Computed values

* SnZnTe2 (R-3m), at 2 GPa: RPBE DOS near E_F (about ±0.2 eV) 0.256 states/eV per atom, avg. Fermi velocity v_F 6.676 10⁵ m/s
* TaInS2 (P-6m2): PW91 DOS near E_F (about ±0.2 eV) 0.383 states/eV per atom, avg. Fermi velocity v_F 4.826 10⁵ m/s
* HfVSe4 (R-3m): DFT-PBEsol (remark: doubtful) DOS near E_F (about ±0.2 eV) 0.394 states/eV per atom, spin polarization near the Fermi level 57.39 %
* NbVP2 (Imm2), -1.5% biaxial strain in the (001) plane: DFT (LDA) (remark: doubtful) DOS near E_F (about ±0.2 eV) 0.266 states/eV per atom
* AlC2N (Pmm2): DFT-PBE DOS near E_F (about ±0.2 eV) 0.088 states/eV per atom
* Zn3TlPAs2 (P-6m2), +1% biaxial strain in the (0001) plane: optB88-vdW DOS near E_F (about ±0.2 eV) 0.576 states/eV per atom, ΔE vs. the undeformed cell 1.637 meV atom⁻¹, mean in-plane normal stress in the tension-positive convention 0.816 GPa
* ZrMoN2 (P-3m1), +2% biaxial strain in the (11-20) plane: optB86b-vdW DOS near E_F (about ±0.2 eV) 0.322 states/eV per atom
* W2PtSi3 (Cm): TPSS DOS near E_F (about ±0.2 eV) 0.457 states/eV per atom
* hcp Cd (P63/mmc), +2.25% uniaxial strain along [11-20]: DFT-PBEsol DOS near E_F (about ±0.2 eV) 0.292 states/eV per atom, avg. Fermi velocity v_F 12.13 10⁵ m/s, ΔE vs. the undeformed cell 1.966 meV atom⁻¹, uniaxial stress (+ tensile, − compressive) 1.411 GPa
* WMoGeSi3 (Cm), +4.5% uniaxial strain along [100]: PW91 DOS near E_F (about ±0.2 eV) 0.179 states/eV per atom
* Hf2CSi (R-3m): DFT-PBEsol DOS near E_F (about ±0.2 eV) 0.361 states/eV per atom, avg. Fermi velocity v_F 5.796 10⁵ m/s
* Hf2Zr2CN2 (R3m), +1.5% biaxial strain in the (0001) plane, other dimensions held: rSCAN DOS near E_F (about ±0.2 eV) 0.448 states/eV per atom
* Co2Ni2GeSi3 (Pm): DFT-PBE DOS near E_F (about ±0.2 eV) 0.336 states/eV per atom
* AgHg (Pm-3m): MS2 DOS near E_F (about ±0.2 eV) 0.258 states/eV per atom, avg. Fermi velocity v_F 14.32 10⁵ m/s
* Mn3Co3Sn2 (P-4m2), on the lattice of Mn3Co3Ga2: DFT-PBEsol (remark: doubtful) DOS near E_F (about ±0.2 eV) 1.123 states/eV per atom, spin polarization near the Fermi level -28.91 %, maximum local spin moment 2.362 μ_B
* alpha-Zr (P6_3/mmc), -1% uniaxial strain along [11-20]: DFT (r2SCAN) DOS near E_F (about ±0.2 eV) 0.856 states/eV per atom, avg. Fermi velocity v_F 3.733 10⁵ m/s, ΔE vs. the undeformed cell 1.030 meV atom⁻¹, uniaxial stress (+ tensile, − compressive) -1.247 GPa
* Ir4SiGe (P-6m2): DFT-PBE DOS near E_F (about ±0.2 eV) 0.489 states/eV per atom
* Ag2CdPb (F-43m): revPBE DOS near E_F (about ±0.2 eV) 0.362 states/eV per atom, avg. Fermi velocity v_F 10.67 10⁵ m/s
* BaNaSi4 (P2/m): DFT-PBEsol DOS near E_F (about ±0.2 eV) 0.346 states/eV per atom
* WP (P-6m2): DFT (r2SCAN) DOS near E_F (about ±0.2 eV) 0.367 states/eV per atom, avg. Fermi velocity v_F 6.974 10⁵ m/s
* ScVSe2Te2 (P-6m2), +2% biaxial strain in the (0001) plane: PBE+D3(BJ) DOS near E_F (about ±0.2 eV) 0.579 states/eV per atom, spin polarization near the Fermi level -23.49 %, maximum local spin moment 0.925 μ_B, ΔE vs. the undeformed cell 5.313 meV atom⁻¹, mean in-plane normal stress in the tension-positive convention 1.864 GPa
* Pt2Ni2GeSi3 (Pm), +1.6% biaxial strain in the (100) plane, other dimensions held: DFT-PBEsol DOS near E_F (about ±0.2 eV) 0.358 states/eV per atom, mean in-plane normal stress in the tension-positive convention 5.580 GPa
* PdCoOS (R3m), -1% biaxial strain in the (11-20) plane: LAK (remark: doubtful) DOS near E_F (about ±0.2 eV) 0.167 states/eV per atom
* CrMoN2 (P-3m1), on the lattice of NbMoN2: DFT (r2SCAN) DOS near E_F (about ±0.2 eV) 0.493 states/eV per atom, spin polarization near the Fermi level 10.75 %, maximum local spin moment 2.756 μ_B
* Pr (Fm-3m): RPBE DOS near E_F (about ±0.2 eV) 6.739 states/eV per atom, avg. Fermi velocity v_F 1.235 10⁵ m/s, spin polarization near the Fermi level 85.05 %, maximum local spin moment 2.828 μ_B [expt.: Pr (α-dcph, P63/mmc): ordered moment = 0.36 μB (for Pr)]
* TaMoNbWN4 (Pmm2), +3% shear strain between [100] and [010]: DFT-PBEsol DOS near E_F (about ±0.2 eV) 0.396 states/eV per atom
* Ge5SiC2 (R3m): DFT-PBEsol DOS near E_F (about ±0.2 eV) 0.116 states/eV per atom
* Pb2Si (Imm2), at 4 GPa: DFT-PBEsol DOS near E_F (about ±0.2 eV) 0.162 states/eV per atom
* CsTiBr3 (P6_3/mmc), +2% biaxial strain in the (0001) plane: DFT-PBEsol DOS near E_F (about ±0.2 eV) 0.515 states/eV per atom, spin polarization near the Fermi level 76.70 %, ΔE vs. the undeformed cell 1.791 meV atom⁻¹, mean in-plane normal stress in the tension-positive convention 0.553 GPa
* CuPt-ordered In2AsSb (R3m): DFT-PBE (remark: doubtful) DOS near E_F (about ±0.2 eV) 0.031 states/eV per atom
* Hf2TiC3 (I4/mmm): DFT-PBE DOS near E_F (about ±0.2 eV) 0.137 states/eV per atom
* CuO (P42/mmc): DFT-PBEsol DOS near E_F (about ±0.2 eV) 0.544 states/eV per atom, avg. Fermi velocity v_F 3.029 10⁵ m/s